| Compound | Space group | System | Theory | Calculated band gap Eg [eV] |
|---|---|---|---|---|
| Al5As4Sb | I-4m2 | -0.5% uniaxial strain along [001] | DD-RSH-CAM | 1.83 |
| In2SSe2 | #8 | - | DFT-HSE06 | 1.80 |
| Co2Al5 | #12 | - | DFT-r2SCAN | 0.00 |
| MgGa4O7 | #15 | at 1.5 GPa | DFT-PBEsol | 2.68 |